{"compound": "NbWCAs", "space_group": "Pmma", "method": "PBE", "density of states within about 0.2 eV of the Fermi level [states/eV per atom]": 0.540}
{"compound": "hexagonal WHfS2Te2", "space_group": "No. 187", "system": "(0001) biaxial strain, ε = -0.5%", "method": "LDA", "density of states within about 0.2 eV of the Fermi level [states/eV per atom]": 0.407}
{"compound": "orthorhombic TaTi3Si4", "space_group": "No. 47", "method": "SCAN", "density of states within about 0.2 eV of the Fermi level [states/eV per atom]": 0.523}
{"compound": "orthorhombic NiGe", "space_group": "Pnma", "method": "PBEsol", "density of states within about 0.2 eV of the Fermi level [states/eV per atom]": 0.323}
{"compound": "orthorhombic TiWO5", "space_group": "No. 38", "system": "(010) biaxial strain, ε = +3%", "method": "LDA", "remark": "doubtful: the cell's symmetry or starting geometry may have kept it from a lower structure", "density of states within about 0.2 eV of the Fermi level [states/eV per atom]": 0.098}
{"compound": "rhombohedral CaNS3", "space_group": "No. 148", "method": "PBE+D3(BJ)", "density of states within about 0.2 eV of the Fermi level [states/eV per atom]": 0.148}
{"compound": "full-Heusler MnCo2Ga", "method": "PBEsol", "density of states within about 0.2 eV of the Fermi level [states/eV per atom]": 0.543, "mean Fermi velocity [10⁵ m/s]": 1.920, "spin polarisation near the Fermi level [%]": 76.16, "shear modulus (Hill average) [GPa]": 95.98, "Young's modulus (Hill average) [GPa]": 251.2, "elastic constant C11 [GPa]": 278.1}
{"compound": "hexagonal NbMoPt6", "space_group": "No. 187", "method": "PBEsol", "density of states within about 0.2 eV of the Fermi level [states/eV per atom]": 0.586}
{"compound": "tetragonal PdNiGeSi", "space_group": "No. 99", "system": "(100) biaxial strain, ε = -0.8%", "method": "PBEsol", "density of states within about 0.2 eV of the Fermi level [states/eV per atom]": 0.294, "energy relative to the unstrained cell [meV/atom]": 0.535, "mean in-plane stress, positive in tension [GPa]": -0.863}
{"compound": "Hf3W3Ga2", "space_group": "R32", "system": "+1.5% biaxial strain in the (0001) plane", "method": "RPBE", "density of states within about 0.2 eV of the Fermi level [states/eV per atom]": 0.991}
{"compound": "Pt2SSe3", "space_group": "Cm", "method": "PBE+D3(BJ)", "density of states within about 0.2 eV of the Fermi level [states/eV per atom]": 0.200}
{"compound": "cubic NiSi", "space_group": "No. 216", "method": "PBEsol", "density of states within about 0.2 eV of the Fermi level [states/eV per atom]": 0.491, "mean Fermi velocity [10⁵ m/s]": 8.322}
{"compound": "hcp Ru", "method": "PBEsol", "density of states within about 0.2 eV of the Fermi level [states/eV per atom]": 0.789, "mean Fermi velocity [10⁵ m/s]": 6.606}
{"compound": "NbSiC2", "space_group": "P-4m2", "method": "WC", "density of states within about 0.2 eV of the Fermi level [states/eV per atom]": 0.644, "mean Fermi velocity [10⁵ m/s]": 3.411}
{"compound": "trigonal AuCuSnBi", "space_group": "No. 156", "method": "PBE", "density of states within about 0.2 eV of the Fermi level [states/eV per atom]": 0.453, "mean Fermi velocity [10⁵ m/s]": 7.916, "shear modulus (Hill average) [GPa]": 22.45, "Young's modulus (Hill average) [GPa]": 61.10, "elastic constant C11 [GPa]": 96.57, "elastic constant C12 [GPa]": 64.57}
{"compound": "rhombohedral HfTaC2", "space_group": "No. 160", "system": "at the lattice parameters of TiTaC2", "method": "PBE", "density of states within about 0.2 eV of the Fermi level [states/eV per atom]": 0.328, "mean Fermi velocity [10⁵ m/s]": 5.396}
{"compound": "hexagonal TaMoS4", "space_group": "No. 187", "system": "(0001) biaxial strain, ε = -2.4%", "method": "PBE+D3(BJ)", "density of states within about 0.2 eV of the Fermi level [states/eV per atom]": 0.384, "energy relative to the unstrained cell [meV/atom]": 19.33, "mean in-plane stress, positive in tension [GPa]": -7.145}
{"compound": "rhombohedral Pb3Sn", "space_group": "No. 160", "method": "PBEsol", "density of states within about 0.2 eV of the Fermi level [states/eV per atom]": 0.257, "mean Fermi velocity [10⁵ m/s]": 7.278}
{"compound": "trigonal ordered OsSe1.5Te0.5", "space_group": "No. 156", "method": "LDA", "density of states within about 0.2 eV of the Fermi level [states/eV per atom]": 0.760}
{"compound": "tetragonal Ni2IrCuAl2", "space_group": "No. 115", "method": "PW91", "density of states within about 0.2 eV of the Fermi level [states/eV per atom]": 0.715}
{"compound": "SrRuO3", "space_group": "I4/mcm", "system": "-2.4% uniaxial strain along [100]", "method": "r2SCAN", "density of states within about 0.2 eV of the Fermi level [states/eV per atom]": 0.249, "spin polarisation near the Fermi level [%]": -85.78, "largest spin moment on one atom [μB]": 1.431, "energy relative to the unstrained cell [meV/atom]": 4.692, "uniaxial stress, positive in tension [GPa]": -5.143, "expt.": "unstrained SrRuO3 (perovskite, Pnma): ordered moment = 1.4 μB (for Ru, neutron diffraction)"}
{"compound": "orthorhombic Ni3Pd", "space_group": "No. 59", "method": "SCAN", "density of states within about 0.2 eV of the Fermi level [states/eV per atom]": 0.676, "spin polarisation near the Fermi level [%]": -61.76, "largest spin moment on one atom [μB]": 0.923}
{"compound": "rhombohedral SnPbGe2", "space_group": "No. 160", "method": "LAK", "density of states within about 0.2 eV of the Fermi level [states/eV per atom]": 0.091}
{"compound": "orthorhombic ordered WGe0.5Si1.5", "space_group": "No. 38", "system": "(100) biaxial strain, ε = -1.5%", "method": "PBE", "density of states within about 0.2 eV of the Fermi level [states/eV per atom]": 0.109, "energy relative to the unstrained cell [meV/atom]": 10.77, "mean in-plane stress, positive in tension [GPa]": -8.620}